Simulation summary

According to CCSD(T)//ωB97X-D3(BJ), the gas-phase dissociative electron attachment e⁻ + SiHI → SiI + H⁻ (remark: not checked against measurements) has a thermochemical threshold energy at 0 K of 2.32 eV. According to a mean-field microkinetic model on RPBE//rev-vdW-DF2 (worse than guessing on published processes), a TiF4/purge/AlCl3/purge/H2/purge thermal ALD cycle for TiAl on γ-TiAl(110) (Al-terminated) (doses: 10 Pa for 2 s then 100 Pa for 10 s then 100 Pa for 10 s, with 5 s purges) (remark: this model missed its lab check; saturation is unsure, as dense layers rebuild the surface; no growth of TiAl; that may be false, as this functional puts deposition too far uphill) has a net Al growth per cycle (100 °C) of -0.011 atoms/nm² and a net Ti growth per cycle (100 °C) of -0.011 atoms/nm². At the PBE0-D3(BJ)//ωB97X-D3(BJ) level, the gas-phase dissociative electron attachment e⁻ + Ru(CO)4(NMe3) → Ru(CO)3(NMe3)⁻ + CO (remark: not checked against measurements) shows a thermochemical threshold energy at 0 K of 0.55 eV. At the PBE0-D3(BJ)//ωB97X-D3(BJ) level, GaF3 + SiH2Cl2 → GaClF2 + SiH2ClF (gas-phase ligand exchange) (remark: not checked against measurements) shows an activation enthalpy at 298 K (from separated reactants, singlet path) of -32.3 kJ/mol. At the r²SCAN level, Co on B's site in cubic BAs (F-43m) (remark: this charge state isn't settled) shows a distance from the Co atom to its nearest neighbour, As (charge -1) of 2.20 Å and a displacement of the Co atom from the lattice site (charge -1) of 0.02 Å. At the ωB97M-V//ωB97X-D3(BJ) level, the gas-phase dissociation HfCl4(NCMe) → HfCl3(NCMe) + Cl (NCMe: acetonitrile) (remark: not checked against measurements) shows a bond dissociation energy at 0 K of 4.76 eV. According to PBEsol on r2SCAN+rVV10 geometries, an unsupported 12-cation-layer HfO2 (011) slab cleaved from the antipolar Pbca phase (indexed with a = 10.0 Å, b = 5.2 Å, c = 5.0 Å, no adsorbates) (remark: not checked against measurements) has a surface energy (mean of both faces) of 1.80 J/m², an energy relative to the bulk monoclinic (P21/c) phase of 381.1 meV per cation, an energy of the crystal that it was cut from relative to the bulk monoclinic (P21/c) phase of 42.3 meV per cation and a magnitude of the difference between its faces' vacuum levels of 0.00 eV. According to rev-vdW-DF2, the NH3(a) → NH2(a) + H(a) step on the C49-TiSi2(021) slab terminated by Si (bulk cell with a < c < b) (remark: this method missed its lab check) has an activation barrier from the adsorbed reactant of 0.57 eV and an energy of the transition state relative to the gas-phase reactant of -0.19 eV. According to r2SCAN ΔSCF, an O-site vacancy (V_{O}) in bixbyite In2O3 (charge 0, atom: In with 5 O at 2.12 to 2.24 Å, 2.1 Å from the defect) (remark: such values missed their lab check, which had only other elements; this charge is never the stable one in HSE06; less sure, as charge may have moved towards the hole) has a core-level In 3d binding-energy shift (relative to the same site in the perfect crystal) of -0.32 eV, a core-level In 3d binding-energy shift (relative to the mean over In's sites in the perfect crystal) of -0.30 eV and a final-state (screening) part of the In 3d shift (relative to the same site in the perfect crystal) of -0.72 eV. According to r²SCAN, an extra Ru atom in amorphous HfSiO4 (charge 0, mean over cells) (remark: a learned potential made the glass) has a Bader charge of Ru (at the start of migration) of 0.29 e, a net spin moment (at the start of migration) of 1.3 μB, a distance from Ru to its nearest atom (at the start of migration) of 2.08 Å and a strain energy of the glass (at the start of migration) of 1.55 eV. According to LDA, Rh^h-stacked bilayer MoSe2 (AbA AbA) (stacking order: bottom → top, anions: uppercase) (remark: not checked against measurements) has an energy relative to AbA BcB stacking of 74.53 meV per unit cell and an interlayer spacing between the facing atomic planes of 3.804 Å. According to ωB97M-V/SMD//B3LYP-D4 with 12 explicit outer waters, [Ga(H2O)6]^3+ + C3H5NO2S^2- = [Ga(C3H5NO2S)(H2O)3]^+ + 3 H2O (aqueous) (ligand, in any protonation state: L-cysteinate) (remark: this method missed its lab check; the method's mean absolute error on like measurements is 1.8 log units) has a log10 of the binding constant at 25 °C of 16.1 and a standard Gibbs energy of reaction at 25 °C of -92.1 kJ/mol. According to harmonic transition-state theory on optB88-vdW//rev-vdW-DF2, CCHCHC(ads) → CCHCC(ads) + H(ads) on the W(110) surface (remark: the same calculation in rev-vdW-DF2 missed its lab check on barriers) has a log10 of the forward rate constant in s⁻¹ (200 °C) of 2.7, a log10 of the forward rate constant in s⁻¹ (300 °C) of 4.5, a log10 of the forward rate constant in s⁻¹ (400 °C) of 5.7 and a log10 of the backward rate constant in s⁻¹ (300 °C, per site at unit coverages) of 3.8. According to HSE06, interstitial B (B_{i}) in diamond cubic Si (No. 227) (most favourable atomic arrangement for each defect charge) has a lowest principal value of the elastic dipole (positive if it expands the crystal) (charge +1, Fermi level at the valence band top) of -3.8 eV, a middle principal value of the elastic dipole (positive if it expands the crystal) (charge +1, Fermi level at the valence band top) of -1.1 eV and a highest principal value of the elastic dipole (positive if it expands the crystal) (charge +1, Fermi level at the valence band top) of -1.1 eV. According to r²SCAN, titanium replacing aluminum at the fault corresponding to the peak of the [001](110) GSFE curve of cubic RuAl (No. 221) (remark: this method probably overstates the magnetism) has a Bader charge of Ti (on the site nearest the fault plane) of 1.41 e, a distance from Ti to its nearest atom (on the site nearest the fault plane) of 2.461 Å, a Bader charge of Ti (far from the fault) of 1.50 e and a distance from Ti to its nearest atom (far from the fault) of 2.601 Å. At the rev-vdW-DF2 level, ruthenium (0001) substrate carrying an adsorbed layer of atomic aluminum (slab area 1.02 × 10⁻¹⁴ cm² per cell) shows a work function (13.8 per nm²) of 4.55 eV, a mean Bader charge per adsorbate (13.8 per nm²) of 0.72 e, a work function (15.7 per nm²) of 4.43 eV and a mean Bader charge per adsorbate (15.7 per nm²) of 0.69 e. At the ωB97M-V//r2SCAN+rVV10 level, the reaction P(SiH3)3(g) + Cl* → P(SiH3)2* + SiH3Cl(g) (exchange with a surface group; the two bonds swap partners) at a surface Ge atom on Ge(110):Cl (slab model with a 1.36 nm² lateral cell) (remark: not checked against measurements; includes a rearrangement after desorption; includes the strain of a crowded layer) shows a desorption energy of the gaseous product of -1.75 eV. According to r2SCAN on r2SCAN+rVV10 geometries, the reaction Si-O + HF → Si-F + H-O of one molecule with one Si-O bond in x = 1.75 composition of a-SiOₓ modeled by Si40O70 (single representative bond, d(Si–O) = 1.63 Å, ∠Si–O–Si = 147°, attacked Si bonded to 3 O + 1 Si, leaving O to 2 Si) (remark: not checked against measurements; the glass is a bond-switching model) has an energy of the molecule beside the bond before it reacts (relative to the free gas and the empty glass) of -0.26 eV. According to HSE06, a dangling bond on a Ga atom back-bonded to two As and one O, near the interface between Al2O3 and GaAs(001) terminated by Ga (0.8 Å into the GaAs from interface 1, the upper cation-terminated (001) face of GaAs against Al2O3, total charge 0, reaction: Ga• + H2O → Ga-OH + H) (remark: one path at one site in one model; the released atom ends up bonded, not free; an end point may not be fully relaxed; the products have a lower arrangement; not checked against measurements) has a reaction energy (final less initial state) of 0.39 eV. At the r²SCAN level, F on the O site of o-Hf0.5Zr0.5O2 sandwiched between TiN(111) electrodes having 5.6 more O per nm² (1.3 Å from the terminating plane of the electrode at interface 2, local bonding 3 Ti + 1 Zr, density per area 6.3×10¹³ cm⁻²) (remark: one site in one model) shows a number of Bader electrons that the electrode gains from the defect of 0.46, a length of the F atom's shortest bond, to Zr of 2.24 Å and a Bader charge of the F atom of -0.86 e. According to r2SCAN+rVV10//rev-vdW-DF2, the reaction SiH2I* → SiH2* + I* on Cu(111) (remark: not checked against measurements) has a reaction energy (each species adsorbed separately) of -0.36 eV. According to optB88-vdW//rev-vdW-DF2, the reaction SiBr2Cl* → SiBrCl* + Br* on Si-terminated NbSi2(10-12) (remark: not checked against measurements) has a reaction energy (each species adsorbed separately) of -0.34 eV. At the rev-vdW-DF2//r2SCAN+rVV10 level, the reaction O-Sn(NMe2)3* → O-SnH(NMe2)2* + MeN=CH2 (β-hydride elimination; following O-H* + Sn(NMe2)4 → O-Sn(NMe2)3* + HNMe2; the grafted Sn is bonded to one O of the surface) on SiO2(101) surface (α-cristobalite) bearing 4.9 OH/nm² as single silanols (slab model with a 1.63 nm² lateral cell) (remark: not checked against measurements; other bonds change too) shows a reverse barrier (from the adsorbed products) of 1.68 eV. According to PBEsol, 12.5 cation% Si-substituted m-phase ZrO2 (P21/c) with sequential dopant filling of contiguous cation layers stacked along the a direction of the polar phase (Zr28Si4O64 supercell, zero stress) (remark: not checked against measurements) has a shortest edge of the pseudocubic cell of 5.100 Å, a middle edge of the pseudocubic cell of 5.136 Å and a longest edge of the pseudocubic cell of 5.300 Å. According to scalar-relativistic PBE0, an isolated pair of neutral He and Cs atoms (lowest electronic state found, relative to the separate atoms) (remark: not checked against measurements) has an interaction energy (2.4 Å apart) of 0.389 eV, an interaction energy (2.6 Å apart) of 0.227 eV, an interaction energy (2.8 Å apart) of 0.145 eV, an interaction energy (3 Å apart) of 0.100 eV, an interaction energy (3.25 Å apart) of 0.068 eV and an interaction energy (3.5 Å apart) of 0.049 eV. According to r²SCAN, an O atom (bonded to 1 In, 1 Ga and 1 Zn; 3.48 Å from the defect) at an O vacancy holding one H (charge -1; as H on metal; the missing O was bonded to 1 In and 2 Zn; nearest metals In at 1.7 Å, Zn at 1.8 Å, Zn at 1.9 Å, Zn at 2.5 Å and Zn at 3.2 Å) in low-density a-InGaZnO4 model with ρ = 5.24 g·cm⁻³ (remark: not checked against measurements; a learned potential made the glass; metals trap two of the electrons, and in HSE06 such forms are almost never as stable as charge +1; without the cell's charged background, about 0.2 eV higher per unit of positive charge; with the core hole its sign may differ) has an initial-state O 1s binding-energy shift (relative to its element's mean in the defect-free film) of -0.47 eV and an initial-state O 1s binding-energy shift (relative to the same atom without the defect) of 0.03 eV. According to optB86b-vdW on r2SCAN geometries, W on Nb's site in NbC (Fm-3m) (rich limits set by the pure elements or spontaneous vacancies, ignoring other compounds) (remark: not checked against measurements) has a solution energy (Nb-rich, W from bulk W) of 0.40 eV and a solution energy (C-rich, W from bulk W) of 0.28 eV. According to HSE06 on r2SCAN geometries, an O atom (bonded to 1 In and 3 Zn; to 2 In and 3 Zn without the defect; 2.41 Å from the defect) at an O vacancy (charge +2; the missing O was bonded to 2 In and 2 Zn; nearest metals Zn at 2.1 Å, In at 2.3 Å, In at 2.5 Å, Zn at 3.0 Å and Zn at 3.1 Å) in amorphous In-Zn oxide (In:Zn = 1:1) (remark: such values missed their lab check; a learned potential made the glass; the sign means little, as η is near 1) has a quadrupole coupling C_Q of ¹⁷O of -1.48 MHz. At the PBE0-D3(BJ)//ωB97X-D3(BJ) level, the gas-phase dissociative electron attachment e⁻ + SiMe(OMe) → Si(OMe) + CH3⁻ (remark: not checked against measurements) shows a thermochemical threshold energy at 0 K of 3.14 eV. At the HSE06 level, Cl interstitial defect in amorphous Ga2O3 (site that at charge -1 holds Cl as chloride bridging three Ga cations at 2.36, 2.46 and 2.59 Å, Fermi energy at the conduction band bottom, half of one Cl2 molecule as reference) (remark: a learned potential made the glass; not checked against measurements; one site in one model) shows a formation energy (charge -1) of -1.30 eV. According to PBEsol on r2SCAN geometries, V on Al's site at the antiphase boundary on (110) in NiAl (Pm-3m) (with a shift of 1/2[1-11], after sliding sideways from the ideal structure) (remark: not checked against measurements) has a segregation energy (on the site nearest the fault plane, negative if bound) of -0.147 eV. At the r2SCAN+rVV10 level, polar orthorhombic (Pca21) Hf0.5Zr0.5O2 with Al on 3.12% of the cation sites, Y on 3.12% of the cation sites and compensating vacancies on 1.56% of the O sites (stress-free, one quasi-random Hf15Zr15AlYO63 cell) shows a mean static permittivity (at fixed strain) of 23.1, a static permittivity along the long axis a (at fixed strain) of 19.4, a static permittivity along b (at fixed strain) of 24.5 and a static permittivity along the polar axis c (at fixed strain) of 25.3.